Computed values

* ZB indium(III) phosphide, silicon in an interstitial position (Si_i): DD-RSH-CAM (remark: a lower state may be missing; a charge may not be stable; the guest may have taken a host atom's site; this method missed its lab check) (2+/4+) thermodynamic transition level above the valence band edge 0.07 eV, (2+/4+) thermodynamic transition level below the conduction band edge 1.38 eV